Within PBEsol, a sheet of diarsenic trisulfide is found to have an E_vac − E_VBM of 6.0 eV.
A sheet of Sb2SSeTe was studied in PBEsol, where its cell parameter a equals 4.033 Å and its vertical height h between the lowest and highest atoms equals 6.819 Å.
A (10-10) film of TiReSi (about 8 Å thick (on the ordered crystal's own axes), with Mo for the outermost Re) was studied in r²SCAN+SOC, where its average DOS within approximately ±0.2 eV of the Fermi level equals 0.841 states/eV per atom.
A (100) slab of β-gallia in #12 (17.9 Å film) was studied in PBE, where its E_vac − E_VBM equals 7.0 eV.
PtIrPd2Ge2Si2 in #6 was studied in WC (remark: doubtful: it includes the strain energy of another functional's geometry), where its formation enthalpy equals -0.6 eV/atom.
The Mg(Li) defect in RbLi2H3 in #164 (1 in 8) was studied in r²SCAN, where its energy of substitution equals 1.1 eV.
Within rev-vdW-DF2, the P(S) defect (next to 3 Ge) in SnGeS4 in #164 (1 in 16) is found to have an energy of substitution of 1.8 eV.
Pb2LaNbS5O in #25 was studied in PBEsol, where its volume equals 25 A^3/atom.
Within r²SCAN, a sheet of 2H-WTe2 in P63/mmc (4 layers) is found to have an electron affinity χ of 3.7 eV.
A (001) slab of indium monobismuthide in #129 (15.0 Å film) was studied in PBE, where its γ_surf equals 0.2 J/m^2.
Within PBEsol, a (0001) film of LaAl3 (about 9 Å thick) is found to have an E_vac − E_F of 3.3 eV.
The (001) surface of RbSO2F in P21/m (20.4 Å film) was studied in PBEsol, where its γ_surf equals 0.1 J/m^2.
Experimentally, GaSe (phase not stated) has an electron affinity of 3.35 eV. Within LDA, a sheet of β-GaSe in P63/mmc (2 layers) is found to have an electron affinity χ of 4.4 eV.
The C(N) defect (next to 3 Cr and 3 W) in VWCrN3 in #156 (8.33% C) was studied in PBEsol, where its average DOS within approximately ±0.4 eV of the Fermi level equals 0.560 states/eV per atom.
Within PET-MAD-S 1.6+D3(BJ) (machine-learned potential), In3GaSe4 in #1 (remark: doubtful: it relaxed to a cell whose proportions differ from the given one's by over 8%) is found to have a compression modulus of 29 GPa.
Within SevenNet-l3i5 (machine-learned potential), CdZn4Se5 in #119 is found to have a formation enthalpy of -0.7 eV/atom.